Calculated properties

Within DFT (PBEsol), ScYMg14 [P4/mmm, no. 123] is found to have an electronic DOS in a window of about ±0.4 eV centered on the Fermi energy of 0.524 states/eV per atom.